monoclinic Sr₂Au₃Si in Cm was studied in r²SCAN, where its volume equals 24 Å³ per atom.
monoclinic ThCu₂Ge₂ in C2/m was studied in r²SCAN, where its volume equals 18 Å³ per atom.
Within r²SCAN, rhombohedral Sc₂SbP in R3̄m is found to have a volume of 22 Å³ per atom.
Within r²SCAN+D4, orthorhombic BiZr₄Te₃ in Pmmn is found to have a volume of 26 Å³ per atom.